At the ωB97X-D3(BJ) level, the reactant complex of the gas-phase ligand exchange Ta((CH3)3CN)(N(CH3)2)3 + AlH(CH3)2 → TaH((CH3)3CN)(N(CH3)2)2 + Al(N(CH3)2)(CH3)2 (singlet) shows an interatomic distance R(Ta-N) for the bond cleaved during the reaction of 1.98 angstrom, a Ta-N MBO (bond broken on reaction) of 1.20, an interatomic distance R(Al-H) for the bond cleaved during the reaction of 1.70 angstrom, an Al-H MBO (bond broken on reaction) of 0.55, a Ta-H internuclear distance for the bond formed in going from reactants to products of 2.06 angstrom and a MBO(Ta–H) for the bond formed during the reaction of 0.39.